Sb for Si in plane 3 (site 1, with 2 Ge and 2 Si as neighbours) at a contact of amorphous Ti0.50(Si,Ge)0.50 on Si0.5Ge0.5, sample 2 | r2SCAN (VASP, relaxed, spin orbit: False) | impurity segregation energy from the bulk -0.429 eV | n-SBH change -0.278 eV | added volume ΔV from the dopant 11.5 Å^3
a-Ti0.50Si0.50/Si interface model 17 with In_Si in plane 3 (site 4, 4 Si in the first shell) | r2SCAN (VASP, relaxed) | impurity segregation energy from the bulk -1.57 eV | n-SBH change 0.340 eV | added volume ΔV from the dopant 4.92 Å^3
a-Ti0.50Si0.50/Si interface model 9 with B_Si in plane 4 (site 4, 4 Si in the first shell) | r2SCAN (VASP, relaxed) | impurity segregation energy from the bulk -0.736 eV | n-SBH change 0.476 eV | added volume ΔV from the dopant -13.3 Å^3
amorphous Ti0.50(Si,Ge)0.50 contact on Si0.5Ge0.5 (sample 1) with S in place of the plane-1 Si atom at site 2 (adjacent to 1 Ti, 3 Ge and 1 Si) | PET-MAD (a learned potential, unrelaxed) | impurity segregation energy from the bulk -0.794 eV
amorphous Ti0.62(Si,Ge)0.38 contact on Si0.5Ge0.5 (sample 1) with P in place of the plane-1 Si atom at site 3 (adjacent to 2 Ti, 1 Ge and 2 Si) | r2SCAN (VASP, relaxed) | impurity segregation energy from the bulk -1.22 eV | n-SBH change -0.190 eV | added volume ΔV from the dopant -1.94 Å^3
Ga for Si in plane 3 (site 1, with 3 Ge and 1 Si as neighbours) at a contact of amorphous Ti0.50(Si,Ge)0.50 on Si0.5Ge0.5, sample 17 | HSE06 + SOC | impurity segregation energy from the bulk -0.468 eV | n-SBH change 0.593 eV
sample 10 of silicon contacted by amorphous Ti0.50Si0.50 with the Si atom at site 2 of plane 1 (adjacent to 2 Ti and 2 Si) replaced by Al | HSE06 + SOC | impurity segregation energy from the bulk -1.41 eV | n-SBH change 0.201 eV
a-Ti0.50Ge0.50/Ge interface model 1 with Sb_Ge in plane 5 (site 1, 4 Ge in the first shell) | r2SCAN (VASP, relaxed, k points: 4, spin orbit: False) | impurity segregation energy from the bulk -0.256 eV | n-SBH change -0.756 eV | added volume ΔV from the dopant 9.33 Å^3
wide sample 1 of the contact of amorphous Ti0.50Si0.50 on silicon with Si replaced by P at plane 5, site 8 (4 Si neighbours) | HSE06 + SOC | impurity segregation energy from the bulk -0.3 eV | n-SBH change -0.445 eV
a-Ti0.50Si0.50/Si interface model 14 with Ga_Si in plane 3 (site 4, 4 Si in the first shell) | HSE06 + SOC | impurity segregation energy from the bulk -1.07 eV | n-SBH change 0.328 eV
sulfur incorporated in the film on the Si site surrounded by 6 Ti and 2 Si atoms (site 15) in wide sample 8 of silicon contacted with amorphous Ti0.50Si0.50 | HSE06 + SOC | impurity segregation energy from the bulk -1.88 eV | n-SBH change 0.0192 eV
interstitial Sb in the amorphous film of an a-Ti0.50Si0.50/Si contact (site 1, 2 Ti and 8 Si neighbors, sample 4) | r2SCAN (VASP, relaxed, spin orbit: False) | impurity segregation energy from the bulk 0.412 eV | n-SBH change 0.0492 eV | added volume ΔV from the dopant 12.5 Å^3